Computed values

crystal  space group  theory  excess of the least direct gap over the band gap by DD-r2SCANH [eV]
B2BaF2O3  P21  DD-r²SCANH with spin-orbit coupling  0.26